Simulation summary

At the HSE level, the carbon–carbon complex (C_O–C_O) in monoclinic Ga2O3 (energetically preferred configuration in each charge state) (remark: the supercell may bias an open shell's anisotropy; not checked against measurements) shows a lowest of the three principal elastic dipole components, charge +1, Fermi level pinned to the VBM (positive = lattice dilation) of 0.2 eV, an intermediate principal component of the defect elastic dipole in charge state +1, Fermi energy at the valence-band maximum, positive for a defect that expands the host of 11.5 eV and a highest elastic dipole principal value for the defect with charge +1, Fermi level at the top of the valence band (expansion positive) of 14.9 eV.
According to r²SCAN, the vacancy–tin complex (V_Ga–Sn_In) in ZnGaInO4 (space group P2/m, no. 10) (cations ordered, energetically most favourable configuration at each charge) (remark: not checked against measurements) has a lowest of the three principal elastic dipole components, charge -2, Fermi level pinned to the VBM (positive = lattice dilation) of -3.9 eV, an intermediate principal component of the defect elastic dipole in charge state -2, Fermi energy at the valence-band maximum, positive for a defect that expands the host of 3.0 eV and a highest elastic dipole principal value for the defect with charge -2, Fermi level at the top of the valence band (expansion positive) of 7.6 eV.
According to r²SCAN, the vacancy–tin complex (V_Ru–Sn_Ru) in hcp Ru (space group P63/mmc, no. 194) (minimum-energy geometry along the jump path) (remark: a rival form or path lies close; the same calculation in PBEsol missed its lab check) has an algebraically smallest eigenvalue of P_ij, the elastic dipole tensor (positive if the crystal expands) of 1.8 eV, a second-largest principal component of the elastic dipole tensor (positive if the defect expands the lattice) of 2.1 eV and a P_1 (elastic dipole principal values ordered P_1 ≥ P_2 ≥ P_3, positive for dilatation of the crystal) of 7.7 eV.
According to r²SCAN, the nitrogen–fluorine complex (N_O–F_O) in baddeleyite (ZrO2) (energetically preferred configuration in each charge state) (remark: not checked against measurements) has a minimum principal component of the elastic dipole tensor for q = 0 (positive = expansive) of 0.1 eV, an intermediate eigenvalue of the elastic dipole tensor in charge state 0 (positive for lattice expansion) of 2.1 eV and a largest eigenvalue of the defect force-dipole tensor at charge 0 (positive when the defect expands the lattice) of 5.1 eV.
At the r²SCAN level, the hydrogen–hydrogen complex (H_i–H_i) in zircon-type HfSiO4 (energetically preferred configuration in each charge state) (remark: not checked against measurements) shows a lowest of the three principal elastic dipole components, charge -2, Fermi level pinned to the VBM (positive = lattice dilation) of -1.6 eV, an intermediate principal component of the defect elastic dipole in charge state -2, Fermi energy at the valence-band maximum, positive for a defect that expands the host of 5.3 eV and a highest elastic dipole principal value for the defect with charge -2, Fermi level at the top of the valence band (expansion positive) of 22.4 eV.
At the RPBE level, Ti on Co's site in B20 CoSi (space group P213) (remark: not checked against measurements) shows an algebraically smallest eigenvalue of P_ij, the elastic dipole tensor (positive if the crystal expands) of 11.3 eV, a second-largest principal component of the elastic dipole tensor (positive if the defect expands the lattice) of 11.3 eV and a P_1 (elastic dipole principal values ordered P_1 ≥ P_2 ≥ P_3, positive for dilatation of the crystal) of 16.7 eV.
At the DD-r2SCAN level, the nitrogen interstitial in diamond cubic Si (space group Fd-3m, no. 227) (energetically preferred configuration in each charge state) shows a lowest of the three principal elastic dipole components, charge -1, Fermi level pinned to the VBM (positive = lattice dilation) of 0.4 eV, an intermediate principal component of the defect elastic dipole in charge state -1, Fermi energy at the valence-band maximum, positive for a defect that expands the host of 0.6 eV and a highest elastic dipole principal value for the defect with charge -1, Fermi level at the top of the valence band (expansion positive) of 18.3 eV.
According to r²SCAN, the iron interstitial in zinc blende SiGe (space group F-43m, no. 216) (ordered phase of the alloy, minimum-energy defect configuration at each q) (remark: not checked against measurements) has a lowest of the three principal elastic dipole components, charge +1, Fermi level pinned to the VBM (positive = lattice dilation) of 3.0 eV, an intermediate principal component of the defect elastic dipole in charge state +1, Fermi energy at the valence-band maximum, positive for a defect that expands the host of 3.0 eV and a highest elastic dipole principal value for the defect with charge +1, Fermi level at the top of the valence band (expansion positive) of 3.6 eV.
According to HSE, interstitial O in zinc-blende GaP (space group F-43m) (in the lowest form on its migration path) (remark: not checked against measurements) has a minimum principal component of the elastic dipole tensor for q = 0 (positive = expansive) of 2.7 eV, an intermediate eigenvalue of the elastic dipole tensor in charge state 0 (positive for lattice expansion) of 2.7 eV and a largest eigenvalue of the defect force-dipole tensor at charge 0 (positive when the defect expands the lattice) of 15.5 eV.
According to HSE, the vacancy–vacancy complex (V_O–V_O) in zircon (ZrSiO4) (energetically preferred configuration in each charge state) (remark: not checked against measurements) has a lowest of the three principal elastic dipole components, charge +4, Fermi level pinned to the VBM (positive = lattice dilation) of 1.5 eV, an intermediate principal component of the defect elastic dipole in charge state +4, Fermi energy at the valence-band maximum, positive for a defect that expands the host of 6.2 eV and a highest elastic dipole principal value for the defect with charge +4, Fermi level at the top of the valence band (expansion positive) of 15.1 eV.
At the DD-r2SCAN level, a rhenium-on-gallium substitution in hexagonal GaN (energetically preferred configuration in each charge state) (remark: not checked against measurements) shows a minimum principal component of the elastic dipole tensor for q = 0 (positive = expansive) of 2.8 eV, an intermediate eigenvalue of the elastic dipole tensor in charge state 0 (positive for lattice expansion) of 7.2 eV and a largest eigenvalue of the defect force-dipole tensor at charge 0 (positive when the defect expands the lattice) of 7.2 eV.
According to GGA-PBEsol, the ruthenium interstitial in zinc blende InP (space group F-43m, no. 216) (minimum-energy geometry along the jump path) (remark: a rival form or path lies close; the same calculation in r2SCAN missed its lab check) has a minimum principal component of the elastic dipole tensor for q = 0 (positive = expansive) of 1.2 eV, an intermediate eigenvalue of the elastic dipole tensor in charge state 0 (positive for lattice expansion) of 1.2 eV and a largest eigenvalue of the defect force-dipole tensor at charge 0 (positive when the defect expands the lattice) of 11.4 eV.
According to HSE, the vacancy–nitrogen complex (V_La–N_O) in A-type La2O3 (energetically preferred configuration in each charge state) (remark: the supercell may bias an open shell's anisotropy; not checked against measurements) has a lowest of the three principal elastic dipole components, charge +1, Fermi level pinned to the VBM (positive = lattice dilation) of -1.4 eV, an intermediate principal component of the defect elastic dipole in charge state +1, Fermi energy at the valence-band maximum, positive for a defect that expands the host of 0.8 eV and a highest elastic dipole principal value for the defect with charge +1, Fermi level at the top of the valence band (expansion positive) of 6.1 eV.
According to GGA-PBEsol, the vacancy–gold complex (V_Ti–Au_Ti) in rock salt TiN (minimum-energy geometry along the jump path) (remark: not checked against measurements) has an algebraically smallest eigenvalue of P_ij, the elastic dipole tensor (positive if the crystal expands) of 8.1 eV, a second-largest principal component of the elastic dipole tensor (positive if the defect expands the lattice) of 13.0 eV and a P_1 (elastic dipole principal values ordered P_1 ≥ P_2 ≥ P_3, positive for dilatation of the crystal) of 21.1 eV.
According to r²SCAN, Si on Hf's site next to a vacancy of O in HfZrO4 (space group Pc) (an ordered alloy, in its lowest form at each charge) (remark: the supercell may bias an open shell's anisotropy; not checked against measurements) has a lowest of the three principal elastic dipole components, charge -1, Fermi level pinned to the VBM (positive = lattice dilation) of 0.5 eV, an intermediate principal component of the defect elastic dipole in charge state -1, Fermi energy at the valence-band maximum, positive for a defect that expands the host of 4.6 eV and a highest elastic dipole principal value for the defect with charge -1, Fermi level at the top of the valence band (expansion positive) of 7.0 eV.
At the DD-r2SCAN level, the oxygen–hydrogen complex (O_i–H_i) in polar orthorhombic HfO2 (space group Pca21, no. 29) (energetically preferred configuration in each charge state) (remark: not checked against measurements) shows a lowest of the three principal elastic dipole components, charge -3, Fermi level pinned to the VBM (positive = lattice dilation) of 4.5 eV, an intermediate principal component of the defect elastic dipole in charge state -3, Fermi energy at the valence-band maximum, positive for a defect that expands the host of 19.1 eV and a highest elastic dipole principal value for the defect with charge -3, Fermi level at the top of the valence band (expansion positive) of 27.2 eV.
According to GGA-PBEsol, Si on Ti's site in C54 TiSi2 (space group Fddd) (remark: not checked against measurements) has an algebraically smallest eigenvalue of P_ij, the elastic dipole tensor (positive if the crystal expands) of -3.5 eV, a second-largest principal component of the elastic dipole tensor (positive if the defect expands the lattice) of -0.6 eV and a P_1 (elastic dipole principal values ordered P_1 ≥ P_2 ≥ P_3, positive for dilatation of the crystal) of 5.0 eV.
According to r²SCAN, the hydrogen–vacancy complex (H_i–V_In) in CuAu-type GaInAs2 (ordered phase of the alloy, minimum-energy defect configuration at each q) (remark: not checked against measurements) has a lowest of the three principal elastic dipole components, charge -2, Fermi level pinned to the VBM (positive = lattice dilation) of -10.7 eV, an intermediate principal component of the defect elastic dipole in charge state -2, Fermi energy at the valence-band maximum, positive for a defect that expands the host of -8.8 eV and a highest elastic dipole principal value for the defect with charge -2, Fermi level at the top of the valence band (expansion positive) of -2.3 eV.
At the DD-r2SCAN level, the phosphorus–oxygen complex (P_Si–O_C) in 4H-SiC (energetically preferred configuration in each charge state) (remark: the pair may not be bound; not checked against measurements) shows a lowest of the three principal elastic dipole components, charge +3, Fermi level pinned to the VBM (positive = lattice dilation) of -15.3 eV, an intermediate principal component of the defect elastic dipole in charge state +3, Fermi energy at the valence-band maximum, positive for a defect that expands the host of -1.1 eV and a highest elastic dipole principal value for the defect with charge +3, Fermi level at the top of the valence band (expansion positive) of 10.4 eV.
At the HSE level, the hydrogen–boron complex (H_i–B_Mg) in MgO (space group Fm-3m, no. 225) (energetically preferred configuration in each charge state) (remark: not checked against measurements) shows a minimum principal component of the elastic dipole tensor for q = 0 (positive = expansive) of 1.2 eV, an intermediate eigenvalue of the elastic dipole tensor in charge state 0 (positive for lattice expansion) of 1.2 eV and a largest eigenvalue of the defect force-dipole tensor at charge 0 (positive when the defect expands the lattice) of 11.7 eV.
According to r²SCAN, a gold-on-indium substitution in bixbyite In2O3 (energetically preferred configuration in each charge state) (remark: not checked against measurements) has a lowest of the three principal elastic dipole components, charge +2, Fermi level pinned to the VBM (positive = lattice dilation) of -2.3 eV, an intermediate principal component of the defect elastic dipole in charge state +2, Fermi energy at the valence-band maximum, positive for a defect that expands the host of -2.3 eV and a highest elastic dipole principal value for the defect with charge +2, Fermi level at the top of the valence band (expansion positive) of 0.1 eV.
According to HSE, technetium on a lattice site in C (space group Fd-3m, no. 227) (energetically preferred configuration in each charge state) has a minimum principal component of the elastic dipole tensor for q = 0 (positive = expansive) of 36.1 eV, an intermediate eigenvalue of the elastic dipole tensor in charge state 0 (positive for lattice expansion) of 36.1 eV and a largest eigenvalue of the defect force-dipole tensor at charge 0 (positive when the defect expands the lattice) of 42.2 eV.
According to HSE, Cu on Y's site in cubic Y2O3 (space group Ia-3) (in its lowest form at each charge) (remark: not checked against measurements) has a lowest of the three principal elastic dipole components, charge -2, Fermi level pinned to the VBM (positive = lattice dilation) of 2.5 eV, an intermediate principal component of the defect elastic dipole in charge state -2, Fermi energy at the valence-band maximum, positive for a defect that expands the host of 5.4 eV and a highest elastic dipole principal value for the defect with charge -2, Fermi level at the top of the valence band (expansion positive) of 8.3 eV.
At the DD-r2SCAN level, N on O's site in wurtzite ZnO (space group P63mc) (in its lowest form at each charge) (remark: not checked against measurements) shows a minimum principal component of the elastic dipole tensor for q = 0 (positive = expansive) of -1.1 eV, an intermediate eigenvalue of the elastic dipole tensor in charge state 0 (positive for lattice expansion) of 2.3 eV and a largest eigenvalue of the defect force-dipole tensor at charge 0 (positive when the defect expands the lattice) of 2.7 eV.